Crystal & Space group & Case & Functional & Remark & Result \\
\hline
ferroelectric lithium metaniobate & No. 161 & substitutional W impurity at the Li site ($\mathrm{W_{Li}}$) & DD-RSH-CAM & - & shortest W–O bond length, q = -1 2.09 angstrom; W off-site displacement, q = -1 0.42 angstrom \\
α-quartz silicon(IV) oxide & No. 154 & S-Cu pair ($\mathrm{S_{O}}$–$\mathrm{Cu_{i}}$), charge state +1 & DFT (r2SCAN) & such values missed their lab check; the frozen core may make Si's shifts 10 to 20% too large & initial-state chemical shift of the silicon 2p binding energy for one atom 2.2 Å from the centre of the defect, referenced to the perfect lattice 1.31 eV; initial-state chemical shift of the silicon 2p binding energy for one atom 2.3 Å from the centre of the defect, referenced to the perfect lattice 1.01 eV; initial-state chemical shift of the silicon 2p binding energy for one atom 3.5 Å from the centre of the defect, referenced to the perfect lattice 1.23 eV; initial-state chemical shift of the silicon 2p binding energy for one atom 4.0 Å from the centre of the defect, referenced to the perfect lattice 1.09 eV \\
non-crystalline HfO$_{2}$ layer over a non-crystalline Al$_{2}$O$_{3}$ underlayer & - & Hf atom (bonded to 5 O at 2.01 to 2.26 Å; 2.0 Å from the defect's centre; 2.1 Å into the amorphous HfO2 from the interface) at an O vacancy (charge +1; spin moment 1 μB; 3.1 Å into the amorphous HfO2 from the interface) in a stack & PBEsol ΔSCF on HSE06 geometries & atoms' shifts narrowly missed their lab check; one small model of the interface; the mean of any spin-split line; the frozen core made Hf's shifts 21% too large in test molecules & Hf 4f chemical shift from the average binding energy in the bulk-like region of the amorphous HfO$_{2}$ in the absence of the defect 0.27 eV \\
GaSe-type AlTe monolayer on a polar α-In$_{2}$Se$_{3}$ monolayer & - & 1×1 on 1×1 cells, the polar layer strained to fit, the polar layer's dipole towards GaSe-type AlTe, which lies on its fourfold side & r²SCAN+rVV10 & not checked against measurements & E$_{VBM}$ − E$_{vac}$(top) at 0.33 of the way from Γ to M -5.334 eV; VBM weight on layer 1 from the bottom 100 %; VBM weight on layer 2 from the bottom 0.00 %; CBM at Γ vs. vacuum (top surface) -4.049 eV; wavefunction weight on layer 1 from the bottom at the conduction band edge E$_{c}$ 88 %; wavefunction weight on layer 2 from the bottom at the conduction band edge E$_{c}$ 12 % \\
diamond cubic elemental silicon & No. 227 & interstitial Os atom ($\mathrm{Os_{i}}$), charge -1, spin 1/2, about D2d symmetry, nucleus: Si with 4 Si at 2.35 to 2.36 Å, 5.95 Å from the atom with the most spin, mean of 4 alike & PBEsol on HSE06 geometries & the isotropic part lacks core polarization & ²⁹Si isotropic hyperfine coupling constant 1.26 MHz; anisotropic ²⁹Si hyperfine constant b (A∥ = a + 2b) -0.08 MHz \\
BH$_{2}$OC(CH$_{3}$)(CHC(CH$_{3}$)(O)) on the (111) surface of molybdenum & - & - & detailed balance with unit sticking on optB88-vdW//rev-vdW-DF2 & the same calculation in rev-vdW-DF2 missed its lab check on binding energies & log10 of the rate constant for desorption in s⁻¹ at 200 °C -12.7; log10 of the rate constant for desorption in s⁻¹ at 300 °C -7.2; log10 of the rate constant for desorption in s⁻¹ at 400 °C -3.4 \\
α-Al2O3 & R-3c & interstitial P, in the lowest form on its migration path & hybrid DFT (HSE06) & a rival form or path lies close; not checked against measurements & lowest of the three principal elastic dipole components, charge -1, Fermi level pinned to the VBM (positive = lattice dilation) 15.9 eV; middle of the three eigenvalues of the elastic dipole P, charge state q = -1, Fermi level pinned at the VBM, P > 0 for expansion 46.4 eV; most positive principal value of the elastic dipole tensor for charge state -1, Fermi level pinned at the VBM (positive for an expansive defect) 55.1 eV \\
amorphous In-Ga-Zn oxide (In:Ga:Zn = 2:1:2) & - & O atom (bonded to 1 In and 2 Zn; 2.66 Å from the defect) at interstitial H (charge -1; as H on metal; nearest metals In at 1.8 Å, Zn at 1.8 Å, In at 3.0 Å, Zn at 3.1 Å and Zn at 3.2 Å) & DFT (r2SCAN) & such values missed their lab check; a learned potential made the glass; usually not the lowest form at this charge & ¹⁷O NMR quadrupolar coupling parameter C_Q 5.08 MHz; quadrupolar asymmetry parameter η$_{Q}$ 0.65 \\
gas-phase reaction In(NEtMe)3 → InH(NEtMe)2 + MeN=CHMe & - & - & ωB97M(2)//PBE0-D3(BJ) & not checked against measurements & reaction enthalpy at 298 K 69.9 kJ mol⁻¹ \\
sinoite (disilicon dinitride oxide) & - & substitutional Ir impurity at the Si site ($\mathrm{Ir_{Si}}$) & hybrid DFT (HSE06) & - & shortest Ir–O bond length, q = +1 1.79 angstrom; Ir off-site displacement, q = +1 0.24 angstrom; shortest Ir–O bond length, q = 0 1.88 angstrom; Ir off-site displacement, q = 0 0.30 angstrom; shortest Ir–N bond length, q = -1 1.99 angstrom; Ir off-site displacement, q = -1 0.43 angstrom \\
gas-phase dissociative electron attachment e⁻ + MoCl3(OEt) → MoCl3 + OEt⁻ & - & - & r²SCAN-D4//ωB97X-D3(BJ) & not checked against measurements & thermochemical threshold at 0 K 1.85 eV \\
Al(CH3CH(CH2)CH3)2Cp adsorbed on Al/Ir-terminated IrAl(110) & - & - & detailed balance with unit sticking on rev-vdW-DF2 & this method missed its lab check on binding energies & log10 of the rate constant for desorption in s⁻¹ at 200 °C -13.3; log10 of the rate constant for desorption in s⁻¹ at 300 °C -7.2; log10 of the rate constant for desorption in s⁻¹ at 400 °C -3.0 \\